DFT results

Formula; Case; Functional; Remark; Electric quadrupole coupling constant C_Q of the O-17 nucleus [MHz]
amorphous In-Ga-Zn oxide (In:Ga:Zn = 3:1:2); O atom (bonded to 4 In at 2.10 to 2.40 Å), defect-free, quenched sample 7; LAK on r²SCAN geometries; "such values missed their lab check; a learned potential made the glass"; -1.65